We ran transition-state theory on r²SCAN+rVV10 on MoO2Cl2 adsorbed on a full inhibitor layer of ethanethiol (bound by EtSH → C2H5S* + ½ H2; 5.0 per nm²), less one molecule per cell, on pristine TiN(100) (lateral cell area 1.78 nm², under 10 Pa of gas) (remark: not checked against measurements; its electronic state is in doubt; the inhibitors move aside, over an unknown barrier; with estimated vibrations) and found that its log10 of the equilibrium fractional coverage by the intact molecule, ignoring reactions (400 °C) is 0.0.
We ran transition-state theory on optB88-vdW//r²SCAN+rVV10 on trimethylgallium adsorbed on a-HfO2 with a surface OH coverage of 6.7 per nm² (lateral cell area 1.19 nm², under 10 Pa of gas) (remark: not checked against measurements; one patch of a glass that a learned potential made) and found that its log10 of the equilibrium fractional coverage by the intact molecule, ignoring reactions (250 °C) is -4.7.
We ran transition-state theory on ωB97M-V//r²SCAN+rVV10 on Mo(CO)6 adsorbed on a full inhibitor layer of HCOOH (bound by HCOOH + OH* → CHO2* + H2O; 4.1 per nm²) on a-SiO2 with a surface OH coverage of 4.1 per nm² (lateral cell area 1.45 nm², under 10 Pa of gas) (remark: not checked against measurements; one patch of a glass that a learned potential made; the slab has a lower form; with estimated vibrations) and found that its log10 of the equilibrium fractional coverage by the intact molecule, ignoring reactions (250 °C) is -7.8.
We ran transition-state theory on optB88-vdW//r²SCAN+rVV10 on dicarbonyl(cyclopentadienyl)(ethyl)ruthenium adsorbed on (3 NH2 + 1 NH3) per 4 top Al atoms on AlN(0001) (lateral cell area 1.00 nm², under 10 Pa of gas) (remark: not checked against measurements; the polar slab has an unscreened field) and found that its log10 of the equilibrium fractional coverage by the intact molecule, ignoring reactions (250 °C) is -7.4.
We ran transition-state theory on optB88-vdW//r²SCAN+rVV10 on HfCl4 adsorbed on a full inhibitor layer of (dimethylamino)trimethylsilane (bound by SiMe3(NMe2) → SiC5H14N* + ½ H2; 2.0 per nm²), less one molecule per cell, on bare Cu(100) (1.01 nm² cell, gas at 10 Pa) (remark: not checked against measurements; with estimated vibrations) and found that its log10 of the equilibrium fractional coverage by the intact molecule, ignoring reactions (250 °C) is 0.0.
When H2 adsorbed on amorphous TiO2 surface with 4.1 OH groups per nm² after Ru(tmm)(CO)3 reacts with O-H* to form O-Ru(CO)3(tmm·H)* (lateral cell area 1.46 nm², under 10 Pa of gas) is calculated with transition-state theory on optB88-vdW//r²SCAN+rVV10 (remark: not checked against measurements; one patch of a glass that a learned potential made), the log10 of the equilibrium fractional coverage by the intact molecule, ignoring reactions (250 °C) is -8.5.
We ran transition-state theory on rev-vdW-DF2//r²SCAN+rVV10 on HfCl4 adsorbed on amorphous Al2O3 with 7.2 F per nm² (1.11 nm² cell, gas at 10 Pa) (remark: not checked against measurements; includes a rearrangement of the surface; one patch of a glass that a learned potential made; the slab has a lower form) and found that its log10 of the equilibrium fractional coverage by the intact molecule, ignoring reactions (250 °C) is -3.9.
We ran transition-state theory on rev-vdW-DF2//r²SCAN+rVV10 on MoO2Cl2 adsorbed on a full inhibitor layer of acetic acid (bound by AcOH → C2H3O2* + ½ H2; 7.6 per nm²) on clean (0001) facet of Ru (lateral cell area 1.57 nm², under 10 Pa of gas) (remark: not checked against measurements; the adsorbed precursor is ionized, so this holds only at about one per cell; with estimated vibrations) and found that its log10 of the equilibrium fractional coverage by the intact molecule, ignoring reactions (400 °C) is -8.5.
We ran transition-state theory on r²SCAN+rVV10 on MoCl5 adsorbed on a full inhibitor layer of (dimethylamino)trimethylsilane (bound by SiMe3(NMe2) + H* → SiC3H9* + C2H7N; 3.9 per nm²) on amorphous Ta2O5 with 4.7 OH per nm² (1.27 nm² cell, gas at 10 Pa) (remark: not checked against measurements; one patch of a glass that a learned potential made; the slab has a lower form; with estimated vibrations) and found that its log10 of the equilibrium fractional coverage by the intact molecule, ignoring reactions (400 °C) is -9.6.
When HfCl4 adsorbed on amorphous Si3N4 functionalized with fluorine at 4.3 atoms/nm² and NH at 4.3 groups/nm² (lateral cell area 1.16 nm², under 10 Pa of gas) is calculated with transition-state theory on optB88-vdW//r²SCAN+rVV10 (remark: not checked against measurements; one patch of a glass that a learned potential made; the slab has a lower form), the log10 of the equilibrium fractional coverage by the intact molecule, ignoring reactions (250 °C) is -4.3.
When AlCl3 adsorbed on a full inhibitor layer of aniline (bound by aniline → C6H6N* + ½ H2; 2.0 per nm²), less one molecule per cell, on clean (110) facet of W (lateral cell area 1.48 nm², under 10 Pa of gas) is calculated with transition-state theory on rev-vdW-DF2//r²SCAN+rVV10 (remark: not checked against measurements; with estimated vibrations), the log10 of the equilibrium fractional coverage by the intact molecule, ignoring reactions (250 °C) is 0.0.
We ran transition-state theory on r²SCAN+rVV10 on RuO4 adsorbed on pristine C54-TiSi2(001) (lateral cell area 1.57 nm², under 10 Pa of gas) (remark: not checked against measurements; includes a rearrangement of the surface; the adsorbed molecule has a nearly broken bond; the slab has a lower form) and found that its log10 of the equilibrium fractional coverage by the intact molecule, ignoring reactions (250 °C) is 0.0.
When SiH4 adsorbed on Ge(100)-(2×1) with two H per dimer, one on each dimer atom (lateral cell area 1.28 nm², under 10 Pa of gas) is calculated with transition-state theory on ωB97M-V//r²SCAN+rVV10 (remark: not checked against measurements), the log10 of the equilibrium fractional coverage by the intact molecule, ignoring reactions (250 °C) is -7.5.
When RuO4 adsorbed on amorphous MoO3 with 4.1 OH per nm² (a model of molybdenum's native oxide) (1.46 nm² cell, gas at 10 Pa) is calculated with transition-state theory on rev-vdW-DF2//r²SCAN+rVV10 (remark: not checked against measurements; one patch of a glass that a learned potential made), the log10 of the equilibrium fractional coverage by the intact molecule, ignoring reactions (250 °C) is -9.0.
We ran transition-state theory on optB88-vdW//r²SCAN+rVV10 on H2 adsorbed on Si(100)-(2×1) with two H per dimer, one on each dimer atom (lateral cell area 1.18 nm², under 10 Pa of gas) (remark: not checked against measurements) and found that its log10 of the equilibrium fractional coverage by the intact molecule, ignoring reactions (250 °C) is -7.4.
When bis(ethylbenzene)molybdenum adsorbed on a full inhibitor layer of pyridine (bound by pyridine → C5H4N* + ½ H2; 4.6 per nm²) on clean (110) facet of Mo (lateral cell area 1.54 nm², under 10 Pa of gas) is calculated with transition-state theory on r²SCAN+rVV10 (remark: not checked against measurements; a structure isn't fully relaxed; with estimated vibrations), the log10 of the equilibrium fractional coverage by the intact molecule, ignoring reactions (250 °C) is -7.7.